DFT results

## FeB-type titanium monoboride(0 0 1) surface, 6.8 Å thick layer
revPBE results
remark: doubtful: it includes the strain energy of another functional's geometry
specific surface energy: 3.1 J m-2

## W2MoSi6(0 0 1) surface (Fmmm), 13.7 Å thick layer
PBE results
specific surface energy: 2.3 J m-2

## TiTaAl4(0 1 0) surface (Amm2), 3.9 Å thick layer
PET-OMat-S (machine-learned potential) results
specific surface energy: 1.7 J m-2

## anhydrite (anhydrous calcium sulfate) (Cmcm), (1 0 0) face, 10.5 Å thick layer
r2SCAN+D3(BJ)-ATM results
specific surface energy: 0.4 J m-2

## CoAgAl2 (P4mm), (110) surface, 9.0 Å film
PBEsol results
specific surface energy: 1.2 J m-2

## Mn2NiSi(1 0 0) surface (I-4m2), 5.4 Å thick layer
MACE-MPA-0 (machine-learned potential) results
specific surface energy: 2.1 J m-2

## zinc-blende ZnS (F-43m), (110) surface, 7.6 Å film
MACE-MPA-0 (machine-learned potential) results
specific surface energy: 0.4 J m-2

## tantalum tetratelluride(1 1 0) surface (P4/mcc), 13.8 Å thick layer
r2SCAN results
specific surface energy: 0.2 J m-2

## TiPdSi2(0 1 0) surface (Pmc21), 14.3 Å thick layer
PBEsol results
specific surface energy: 1.6 J m-2

## lanthanum copper oxyselenide(1 0 0) surface (P4/nmm), 4.1 Å thick layer
PBE results
specific surface energy: 0.6 J m-2

## C40 tantalum disilicide(0001) surface (P6222), 11.0 Å thick layer
LDA results
remark: doubtful: it includes the strain energy of another functional's geometry
specific surface energy: 2.8 J m-2

## rutile germanium(IV) oxide(1 0 0) surface (P42/mnm), 6.6 Å thick layer
PBE+D3(BJ) results
remark: doubtful: it includes the strain energy of another functional's geometry
specific surface energy: 1.2 J m-2